Computed values

Sc3Pd2Al3Si(10-10) in P-62m, #189, 6.1 Å thick film by HSE06 (remark: doubtful) => near-Fermi-level density of states (DOS, window half-width ≈ 0.2 eV) 0.621 states/eV per atom
Nb6MoSn in Pm-3, #200, neutral niobium on the molybdenum site (NbMo), 32-atom supercell, elemental reference states by r2SCAN+D3(BJ) => formation energy 0.05 eV
Ti3Sb in I4/mcm, (101) surface, 7.0 Å film by r2SCAN => γ_surf 1.61 J m⁻²
ZrIn2Ga in I4/mmm, neutral Zr-on-In antisite, 36-atom cell by r2SCAN => near-Fermi-level density of states (DOS, window half-width ≈ 0.4 eV) 0.345 states/eV per atom